Within r2SCAN, Fe2SiSe4 (No. 121) is found to have a magnetic moment of 0.00 μB/atom.
Within r²SCAN+rVV10, FeCsSe2 (No. 71) is found to have a magnetic moment of 0.00 μB/atom.
Within GW (G0W0 from HSE06), Al3CaGeS5 (No. 164) (start: HSE06) is found to have a calculated band gap of 1.71 eV.
SnCr3Cs2O12 (No. 155) was studied in r2SCAN, where its formation energy equals -1.92 eV/atom.
NaAlF4 (Cmcm) was studied in PBE0, where its calculated least direct gap equals 9.89 eV, its density equals 2.90 g/cm³ and its energy above competing phases equals -4 meV/atom.
GaZnIrNi (No. 216) was studied in r2SCAN, where its magnetic moment equals 0.03 μB/atom.
Within PBEsol, ScV4C4 (I4/m) is found to have a density of 5.31 g/cm³ and a states at Fermi level of 0.32 per eV per atom.
Ag2Ra5O9 (No. 139) was studied in r2SCAN, where its formation energy equals -1.76 eV/atom.